Simulation summary

crystal; symmetry; case; functional; first optically allowed excitonic transition energy (using the HSE06 bandgap) [eV]
ScSI; Pmmn; gap: HSE06; the Bethe-Salpeter equation (on r2SCAN's bands, from HSE06's gap); 2.45
Ba3La2Ti2Nb2O15; P-3m1; gap: HSE06; the Bethe-Salpeter equation (on r2SCAN's bands, from HSE06's gap); 3.43
Ti3SnO8; P2; gap: HSE06; the Bethe-Salpeter equation (on r2SCAN's bands, from HSE06's gap); 3.67
Al3O3N; R-3m; gap: HSE06; the Bethe-Salpeter equation (on r2SCAN's bands, from HSE06's gap); 5.48
LuInO3; P63cm; gap: HSE06; the Bethe-Salpeter equation (on r2SCAN's bands, from HSE06's gap); 3.34
zircon lutetium orthovanadate; -; gap: HSE06; the Bethe-Salpeter equation (on r2SCAN's bands, from HSE06's gap); 3.56
ilmenite-type zinc metatitanate; -; gap: HSE06; the Bethe-Salpeter equation (on r2SCAN's bands, from HSE06's gap); 4.36
Na2TiGeO5; P4/nmm; gap: HSE06; the Bethe-Salpeter equation (on r2SCAN's bands, from HSE06's gap); 4.23
SnGe2O6; C2/c; gap: HSE06; the Bethe-Salpeter equation (on r2SCAN's bands, from HSE06's gap); 4.00